Computed values

1. CuAu-type GaInP2, fixed InAlP2 cell: PBE+D3 computed minimum direct band gap 0.786 eV [experiment: unstrained Ga0.5In0.5P (alloy, F-43m): band gap = 1.9 eV (298 K, direct, random alloy (disordered Ga/In))]
2. MgS (space group P63mc), +1.2% biaxial strain in the (0001) plane: PET-OMAD-S+D3(BJ) (machine-learned potential) elastic strain energy 1.707 meV atom⁻¹, mean biaxial stress (tension positive) 1.022 GPa
3. Al2InP2Sb (space group P3m1): PBE bulk modulus B0 61 GPa
4. Hf5S2Se8 (space group P-3m1), ordered, space group P-3m1, 10% unlike pairs: PBE+D3(BJ) mass density 7.426 g/cc, average distance from each atom to its closest neighbor 2.632 Å, unit-cell parameter a 3.694 Å, length of lattice vector c 30.06 Å
5. lithium nickel oxide (space group C2/m), (100) in-plane biaxial strain of +4.5%, no out-of-plane cell relaxation: MACE-MPA-0 (machine-learned potential) elastic strain energy 27.45 meV atom⁻¹, mean biaxial stress (tension positive) 10.27 GPa
6. TaTiO4 (space group P-4m2), pressure: 4.5 GPa: TPSS DOS near EF (about ±0.2 eV) 0.613 states/eV per atom, spin polarisation in the vicinity of the Fermi level 78.23 %, maximum local spin moment 0.705 μ_B
7. PtSe2, sheet, -1.5% biaxial strain in its plane: PBEsol average distance from each atom to its closest neighbor 2.490 Å, thickness d from the bottommost to the topmost atom 2.664 Å, shortest Pt–X distance (X in the first shell) 2.490 Å, d_max from Pt to its first coordination shell 2.490 Å
8. BiGaSb2Te6 (space group R3m): r²SCAN+D3(BJ) DOS near EF (about ±0.2 eV) 0.119 states/eV per atom
9. Nb2Se3Te (space group P3m1), pressure: 4 GPa: PBE DOS near EF (about ±0.2 eV) 0.962 states/eV per atom
10. ZnMgSe2 (space group P3m1), (0001) plane strained biaxially by -1.6%: PBEsol unit-cell parameter a 4.020 Å, length of lattice vector c 6.793 Å, mass density 4.324 g/cc, average distance from each atom to its closest neighbor 2.462 Å, shortest Mg–X distance (X in the first shell) 2.513 Å, d_max from Mg to its first coordination shell 2.579 Å
11. Ru3RhAl4 (space group P4/mmm), P4/mmm order with 33% unlike pairs: rVV10 (remark: doubtful) DOS near EF (about ±0.4 eV) 0.632 states/eV per atom
12. VWRu2O8 (space group Cmmm), fixed Hf2WVO8 cell: PBEsol (remark: doubtful) DOS near EF (about ±0.4 eV) 0.649 states/eV per atom, spin polarisation in the vicinity of the Fermi level -41.89 %, maximum local spin moment 1.097 μ_B
13. TaBa2YO6 (space group P4/mmm), pressure: 12 GPa: PBE unit-cell parameter a 4.159 Å, length of lattice vector c 8.330 Å, mass density 7.382 g/cc, average distance from each atom to its closest neighbor 2.184 Å, ⟨d⟩ from the Ba site to its 12 NNs 2.949 Å
14. Al2GaB3N6 (space group Cm), +1.5% [010] uniaxial strain: PBE+D3(BJ) (remark: doubtful) harmonic mean of the directional hole effective masses 0.816 m₀
15. MoTiN2 (space group P63/mmc), (0001) in-plane biaxial strain of -3%, no out-of-plane cell relaxation: PET-OMat-S (machine-learned potential) elastic strain energy 41.51 meV atom⁻¹, mean biaxial stress (tension positive) -24.43 GPa
16. Al2Mn3Nb3 (space group R3m): PBE DOS near EF (about ±0.2 eV) 0.857 states/eV per atom, spin polarisation in the vicinity of the Fermi level -11.37 %, maximum local spin moment 2.084 μ_B